Calculations on MnSb₂F₁₂ (space group P1̄) with r2SCAN+U+rVV10 yield a F 2p PDOS per atom integrated over occupied states of 5.6 and a F 2p-band center vs. VBM (occupied states) of -3.55 eV.